Simulation summary

formula, case, functional, remark, result
"C_O with an additional H near the a-SiO2/a-InGaZnO4 interface, model 2", "within non-crystalline SiO2, 1.7 Å from interface no. 1", DFT-r2SCAN, one site in one model; the passivant doesn't stay bonded at the defect; includes a wider rearrangement of the stack; the same calculation in HSE06 missed its lab check, +3/+1 trap level above the valence band edge of amorphous InGaZnO4 0.43 eV
an O vacancy near the interface of amorphous Al2O3 on amorphous InGaZnO4, "1.4 Å into the amorphous Al2O3 from interface 2, at a site bonded to 3 Al", TASK, one site in one model; a metastable level in HSE06; the same calculation in HSE06 missed its lab check, +1/0 trap level above the valence band edge of amorphous InGaZnO4 1.70 eV